Sc5Ga2Sn2 (Cmce) / DFT (r2SCAN) / formation energy -0.68 eV per atom